free-standing h-BN monolayer with one B vacancy, the 3 atoms bordering it swapped for O, plus one Sc adatom
functional: rev-vdW-DF2 on r2SCAN+rVV10 geometries
remark: not checked against measurements
barrier to pass through the sheet from where it lands: 1.82 eV

formation of MoON* and OH* from MoO(OH)N* on the Mo/N-terminated (001) facet of β-phase Mo₂N
functional: r2SCAN+rVV10//rev-vdW-DF2
remark: the same calculation in rev-vdW-DF2 missed its lab check
activation barrier from the adsorbed reactant: 1.09 eV

gas-phase reaction MoCl6 + H2O → MoCl5(OH) + HCl
functional: ωB97M-V//PBE0-D3(BJ)
remark: not checked against measurements; the barrier from the reactants' complex may be much higher
activation enthalpy at 298 K (one step, from separated reactants): 62.7 kJ/mol
Gibbs energy of activation at 298 K and 1 bar (one step, from separated reactants): 102 kJ/mol
Gibbs energy of activation at 500 K and 1 bar (one step, from separated reactants): 129 kJ/mol
Gibbs energy of activation at 700 K and 1 bar (one step, from separated reactants): 155 kJ/mol

clean W(110), reaction [C4H12NSi]* + Mo(NtBu)2(NMe2)2 → NMe2* + [C4H12NSi]Mo(NtBu)2(NMe2)* (Mo(NtBu)2(NMe2)2 = bis(tert-butylimido)bis(dimethylamido)molybdenum) at a full inhibitor layer of bis(dimethylamino)dimethylsilane (bound by SiMe2(NMe2)2 → SiC4H12N* + C2H6N*; 1.3 per nm²), A = 1.48 nm², P = 10 Pa
functional: transition-state theory on optB88-vdW//r2SCAN+rVV10
remark: not checked against measurements; a higher saddle may lie on the way; with estimated vibrations
log10 of the rate constant of the reaction from the adsorbed state in s⁻¹ (250 °C): -23.3

Si3Ge (P-4m2) with Sb on 4.17% of the Si sites (1.5×10²¹ cm⁻³), ordered alloy, periodic array of neutral dopants, site beside 2 Si and 2 Ge, at the undoped r2SCAN lattice, site symmetry mm2, no spin-orbit coupling
functional: LAK on r2SCAN geometries
remark: the same calculation in HSE06 missed its lab check; another form is close in energy, and other methods may prefer it
calculated change in the band gap on doping (between the host-like band edges): -0.031 eV

low quartz (SiO₂), point defect Pt(Si), charge +1, spin 1/2, about C2 symmetry, nucleus: Pt with 4 O at 1.83 to 1.89 Å, part of the defect and with the most spin
functional: PBEsol on HSE06 geometries
remark: transition-metal guests' couplings missed their lab check; the ground state is unsure; the orbital term is left out, and may be large
axial ¹⁹⁵Pt hyperfine coupling b (A∥ = a + 2b): -79.5 MHz

loss of PH₃ from GeCl₂(PH₃) to give GeCl₂ in the gas phase
functional: r2SCAN-D4//ωB97X-D3(BJ)
remark: not checked against measurements
bond dissociation energy at 0 K: 0.45 eV

gaseous GaMe2(NHMe), name: dimethyl(methylamido)gallium
functional: binary-encounter-Bethe (BEB) theory on Hartree-Fock orbitals with an ωB97M-V threshold
remark: not checked against measurements
total electron-impact ionization cross section at 70 eV: 14.3 Å²
total electron-impact ionization cross section at 100 eV: 13.9 Å²
total electron-impact ionization cross section at 200 eV: 11.2 Å²
total electron-impact ionization cross section at 500 eV: 6.77 Å²
total electron-impact ionization cross section at 1000 eV: 4.19 Å²

product complex of the gas-phase reaction WF6 + Si(OOH)(OSiH3)3 → W(OOSi(OSiH3)3)F5 + HF, singlet; second reactant: a molecular model of a hydroperoxide; surface modeled: silica
functional: ωB97M-V//ωB97X-D3(BJ)
remark: not checked against measurements
enthalpy at 298 K relative to the separated reactants: -8.5 kJ/mol

amorphous InGaZnO_x (In/Ga/Zn molar ratio 5/1/6), O atom (bonded to 2 In and 2 Zn at 2.10 to 2.24 Å), quenched, defect-free, sample ID 2
functional: r2SCAN
remark: such values missed their lab check; a learned potential made the glass
quadrupole coupling C_Q of ¹⁷O: 2.03 MHz
field-gradient asymmetry η: 0.34

c-BAs, point defect P(B), charge state +1, 1 unpaired electron, free-carrier scattering neglected, defect concentration 1 × 10²⁰ cm⁻³
functional: HSE06 (partly with r2SCAN force constants) + T-matrix and Boltzmann transport
remark: the same calculation in r2SCAN missed its lab check on dopants that give free carriers; leaves out scattering by the defect's spin or reorientation; rough, as its electronic state depends on the k-points
mean phonon-defect scattering rate from the mass change alone (1.5 THz): 0.016 ns⁻¹
mean phonon-defect scattering rate from the mass change alone (2 THz): 0.054 ns⁻¹
mean phonon-defect scattering rate from the mass change alone (3 THz): 0.35 ns⁻¹
mean phonon-defect scattering rate from the mass change alone (4 THz): 1.9 ns⁻¹
mean phonon-defect scattering rate from the mass change alone (6 THz): 4.4 ns⁻¹
mean phonon-defect scattering rate from the mass change alone (8 THz): 1.2 ns⁻¹

Si(100)-(2×1), with one H on each dimer atom, etch step (*O)(*Si)(*SiH)SiH + HCl(g) → (*O)(*Si)SiHCl + *SiH2 (HCl breaking the Si-Si dimer bond; O inserted in one of its back bonds), 1.18 nm² cell
functional: ωB97M-V//r2SCAN+rVV10 with a CCSD(T) cluster correction
remark: r2SCAN+rVV10 missed its lab check on barriers
activation barrier (from the adsorbed state): 1.80 eV
transition-state energy (relative to the separated reactants): 1.51 eV
reverse barrier: 2.82 eV